First-principles data

Al3InGa2P2Sb4 (C2)
functional: DFT-LDA
electron band mass: 0.07 m0

PdSeO$_{3}$ (No. 11), nanosheet, 2 layers thick
functional: optB88-vdW
remark: doubtful
electron band mass: 2.39 m0

In$_{4}$Ga$_{6}$ScAlN$_{12}$ (No. 8)
functional: DFT-LDA
electron band mass: 0.11 m0

Ga₂SSeTe (#9)
functional: DFT (PBEsol)
electron band mass: 0.15 m0

CdCl$_{2}$ (No. 166)
functional: vdW-DF-cx
electron band mass: 0.36 m0

LaBr2Cl (Pm)
functional: DFT (PBEsol)
remark: doubtful
electron band mass: 8.09 m0

Sb8Te4SeS7 (Pm)
functional: DFT-LDA
electron band mass: 0.24 m0

ordered HfSn$_{0.5}$Si$_{0.5}$O$_{4}$ (No. 2)
functional: DFT (PBE)
electron band mass: 0.54 m0

Hf$_{3}$N$_{4}$ (No. 227)
functional: BLYP
electron band mass: 0.28 m0

CdMg3Zn2O6 (P1)
functional: PBE+D3
electron band mass: 0.26 m0

W2S3Se (Pmn21)
functional: DFT-LDA
remark: doubtful
electron band mass: 0.47 m0

CsKPdBr$_{4}$ (No. 47)
functional: r2SCAN meta-GGA
remark: doubtful
electron band mass: 1.01 m0